Calculated properties

Compound; Symmetry; Method; Volume [Å^3/atom]
triclinic NiTiGe₂O₇; P1; r2SCAN+U; 11.5